First-principles data

Compound  Case  Theory  Remark  Core-level C 1s binding energy (from the vacuum level of the adsorbate-free surface, calibrated to one measured line) [eV]
(101) surface of α-cristobalite SiO2 with a single-silanol density of 4.9 nm⁻²  C atom (in C2H6O2Sb; bonded to 2 H, O and C) of the adsorbed product of the step O-Sb(OEt)2* + H2O → O-Sb(OH)(OEt)* + EtOH (earlier: Sb(OEt)3 binds at O-H and loses OEt as EtOH), surface concentration Γ = 0.61 nm⁻²  PBEsol ΔSCF on r²SCAN+rVV10 geometries  its lab check passed, but had no case like this; the product may have lower forms; less sure, as electrons probably drifted into a level that the hole pulls down  292.35
aminated monoclinic HfO2(001), with 3.8 bridging NH2 and 3.8 bridging OH per nm²  C atom (in C6O6W; bonded to O and W, and to N of the surface) of reacted W(CO)6 (turned into C6H2NO6W (with NH2 from the slab, on Hf)), coverage 0.95 per nm²  r²SCAN ΔSCF on r²SCAN+rVV10 geometries  its lab check passed, but had no case like this; the surface is metastable, as it has a lower form; other products may be lower; less sure, as electrons probably drifted into a level that the hole pulls down  291.40
(0001) surface of β-Si3N4 with NH2 and NH coverages of 6.0 and 6.0 nm⁻²  C atom (in a molecule with no bond to the surface; bonded to 3 H and C; one of 6 alike) of intact adsorbed 2,2,6,6-tetramethyl-3,5-heptanedione (enol), surface concentration Γ = 0.67 nm⁻²  PBEsol ΔSCF on r²SCAN+rVV10 geometries  its lab check passed, but had no case like this  289.17
amorphous Al2O3 with 7.2 OH per nm²  C atom (bonded to 3 H and C; one of 6 alike) of intact adsorbed Mo(NtBu)2(NMe2)2, coverage 0.45 per nm²  HSE06 ΔSCF on r²SCAN+rVV10 geometries  its lab check passed, but had no case like this; one small patch, and a learned potential made the glass; the surface is metastable, as it has a lower form; at best metastable, as a reacted form is lower; a bond of the surface opens  290.26
hydroxylated anatase TiO2(001), with 4.7 terminal OH per nm²  C atom (bonded to 3 H and N; one of 2 alike) of intact adsorbed 1,3-dimethylimidazol-2-ylidene, coverage 0.78 per nm²  HSE06 ΔSCF on r²SCAN+rVV10 geometries  the real surface's full reconstruction is left out; at best metastable, as a reacted form is lower  291.46